Simulation summary

crystal; space group; system; method; result
Mg2PN3; Cmc21; -1% uniaxial strain along [001]; r2SCAN+D3(BJ); "lowest optical phonon frequency at Γ (imaginary shown as negative) 247.0 cm-1; average high-frequency dielectric constant 3.955; static refractive index n(0) averaged over directions 1.989"
In5AlAs6; Pmm2; -; r2SCAN; "cell parameter a 4.267 angstrom; unit-cell edge length b 12.82 angstrom; c lattice constant 6.022 angstrom; calculated density 5.297 g/cm³; ⟨d_NN⟩ 2.579 angstrom"
CaRuCu2; R3m; -; SOGGA; ΔE_f 0.29 eV/atom
MgAl2GeN4; I-42m; -1.5% biaxial strain in the (100) plane; PBEsol; calculated minimum vertical band gap 3.320 eV